## ordered CaGe0.5Si0.5 in Amm2, #38
r2SCAN results
mass per unit volume: 3.110 g/cm3
nearest-neighbor distance averaged over all atoms: 2.803 Å
unit-cell edge length a: 3.957 Å
b: 4.549 Å
c lattice constant: 10.73 Å
⟨dNN⟩ (Ge site, 2-fold coordination): 2.512 Å

## chalcopyrite Ga0.5Al0.5As
r2SCAN results
mass per unit volume: 4.483 g/cm3
nearest-neighbor distance averaged over all atoms: 2.456 Å
unit-cell edge length a: 5.673 Å
c lattice constant: 11.35 Å
⟨dNN⟩ (As site, 4-fold coordination): 2.457 Å

## Al1 Rh2 W1 in I4/mmm, #139
PBEsol results
mass per unit volume: 12.28 g/cm3
nearest-neighbor distance averaged over all atoms: 2.683 Å
unit-cell edge length a: 3.925 Å
c lattice constant: 7.316 Å
⟨dNN⟩ (W site, 12-fold coordination): 2.713 Å

## B2 In1 N2 P1 in I-4m2, #119
r2SCAN results
mass per unit volume: 5.007 g/cm3
nearest-neighbor distance averaged over all atoms: 1.831 Å
unit-cell edge length a: 3.061 Å
c lattice constant: 13.83 Å
⟨dNN⟩ (In site, 4-fold coordination): 2.130 Å

## Nb5 Pt1 in C2/m, #12
r2SCAN results
mass per unit volume: 10.43 g/cm3
nearest-neighbor distance averaged over all atoms: 2.813 Å
unit-cell edge length a: 10.20 Å
b: 3.382 Å
c lattice constant: 6.413 Å
β (conventional cell): 108.4 °

## Hf1 Os4 Pt1 in F-43m, #216
r2SCAN results
mass per unit volume: 19.62 g/cm3
nearest-neighbor distance averaged over all atoms: 2.703 Å
unit-cell edge length a: 7.268 Å
⟨dNN⟩ (Os site, 6-fold coordination): 2.570 Å

## Fe2 O6 Sb1 Sc1 in R3, #146
r2SCAN results
remark: not the ground state
mass per unit volume: 5.523 g/cm3
nearest-neighbor distance averaged over all atoms: 2.019 Å
unit-cell edge length a: 5.274 Å
c lattice constant: 14.02 Å
⟨dNN⟩ (Fe site, 6-fold coordination): 2.148 Å

## CoNiAl2 in P4/mmm
r2SCAN results
mass per unit volume: 6.111 g/cm3
nearest-neighbor distance averaged over all atoms: 2.474 Å
unit-cell edge length a: 4.012 Å
c lattice constant: 2.897 Å
⟨dNN⟩ (Al site, 8-fold coordination): 2.474 Å

## Cs2POF5 in I4mm
r2SCAN results
mass per unit volume: 3.842 g/cm3
nearest-neighbor distance averaged over all atoms: 1.974 Å
unit-cell edge length a: 6.126 Å
c lattice constant: 9.394 Å
⟨dNN⟩ (P site, 6-fold coordination): 1.662 Å

## Mg4 Pb1 Se5 in Imm2, #44
r2SCAN results
mass per unit volume: 4.075 g/cm3
nearest-neighbor distance averaged over all atoms: 2.606 Å
unit-cell edge length a: 4.253 Å
b: 22.18 Å
c lattice constant: 6.041 Å
⟨dNN⟩ (Mg site, 4-fold coordination): 2.583 Å

## K2 S4 Sn1 Th1 in P2/m, #10
r2SCAN results
mass per unit volume: 4.109 g/cm3
nearest-neighbor distance averaged over all atoms: 2.916 Å
unit-cell edge length a: 7.361 Å
b: 4.219 Å
c lattice constant: 7.629 Å
β (conventional cell): 108.1 °

## VIrRh2 in P4/mmm
r2SCAN results
mass per unit volume: 13.75 g/cm3
nearest-neighbor distance averaged over all atoms: 2.666 Å
mean interatomic distance between iridium and its 12 nearest neighbouring atoms: 2.677 Å
mean interatomic distance between rhodium and its 12 nearest neighbouring atoms: 2.677 Å

## Al1 Ta1 Zr4 in Amm2, #38
r2SCAN results
mass per unit volume: 7.594 g/cm3
nearest-neighbor distance averaged over all atoms: 3.032 Å
unit-cell edge length a: 4.331 Å
b: 4.326 Å
c lattice constant: 13.37 Å
mean interatomic distance between tantalum and its 8 nearest neighbouring atoms: 3.040 Å

## B3 Mo1 in R-3m, #166
r2SCAN results
mass per unit volume: 5.828 g/cm3
nearest-neighbor distance averaged over all atoms: 1.871 Å
unit-cell edge length a: 5.205 Å
c lattice constant: 9.353 Å
⟨dNN⟩ (Mo site, 12-fold coordination): 2.334 Å

## ordered Mg0.5Zn0.5Sc in Fm-3m, #225
r2SCAN results
mass per unit volume: 3.630 g/cm3
nearest-neighbor distance averaged over all atoms: 2.988 Å
unit-cell edge length a: 6.901 Å
⟨dNN⟩ (Zn site, 8-fold coordination): 2.988 Å

## Al1 Ga1 In2 S4 in I-4, #82
HSE06 results
mass per unit volume: 3.755 g/cm3
nearest-neighbor distance averaged over all atoms: 2.486 Å
unit-cell edge length a: 6.907 Å
c lattice constant: 8.427 Å
⟨dNN⟩ (S site, 2-fold coordination): 2.276 Å

## Be1 Cd1 Hg1 Se3 in Cm, #8
r2SCAN results
mass per unit volume: 6.306 g/cm3
nearest-neighbor distance averaged over all atoms: 2.379 Å
unit-cell edge length a: 13.61 Å
b: 4.049 Å
c lattice constant: 5.925 Å
β (conventional cell): 115.7 °

## B4 Ga1 N3 P2 in Imm2, #44
PBEsol results
mass per unit volume: 3.894 g/cm3
nearest-neighbor distance averaged over all atoms: 1.711 Å
unit-cell edge length a: 2.982 Å
b: 14.77 Å
c lattice constant: 4.200 Å
⟨dNN⟩ (Ga site, 2-fold coordination): 1.878 Å

## Al1 Sc1 Te3 in P21/m, #11
r2SCAN results
mass per unit volume: 4.531 g/cm3
nearest-neighbor distance averaged over all atoms: 2.704 Å
unit-cell edge length a: 7.680 Å
b: 4.114 Å
c lattice constant: 10.55 Å
β (conventional cell): 90.03 °

## Br6 K1 V1 in C2/m, #12
r2SCAN results
mass per unit volume: 3.522 g/cm3
nearest-neighbor distance averaged over all atoms: 2.560 Å
unit-cell edge length a: 10.19 Å
b: 7.473 Å
c lattice constant: 8.543 Å
β (conventional cell): 124.4 °

## Co6 Ni2 Pt1 Ti3 in C2/m, #12
r2SCAN results
remark: doubtful
mass per unit volume: 9.298 g/cm3
nearest-neighbor distance averaged over all atoms: 2.503 Å
unit-cell edge length a: 9.037 Å
b: 5.091 Å
c lattice constant: 6.289 Å
β (conventional cell): 92.11 °

## Al4 Co5 La2 Pt1 in Cmmm, #65
PBEsol results
mass per unit volume: 7.843 g/cm3
nearest-neighbor distance averaged over all atoms: 2.516 Å
unit-cell edge length a: 5.272 Å
b: 9.358 Å
c lattice constant: 7.514 Å
mean interatomic distance between platinum and its 8 nearest neighbouring atoms: 2.599 Å

## Zn2TiSe2S2 in Fmm2
r2SCAN results
mass per unit volume: 4.053 g/cm3
nearest-neighbor distance averaged over all atoms: 2.330 Å
unit-cell edge length a: 7.729 Å
b: 7.935 Å
c lattice constant: 10.71 Å
⟨dNN⟩ (Zn site, 4-fold coordination): 2.401 Å

## Al2 H6 Ra1 in R3m, #160
r2SCAN results
mass per unit volume: 2.886 g/cm3
nearest-neighbor distance averaged over all atoms: 1.808 Å
unit-cell edge length a: 5.484 Å
c lattice constant: 18.96 Å
⟨dNN⟩ (Al site, 3-fold coordination): 1.625 Å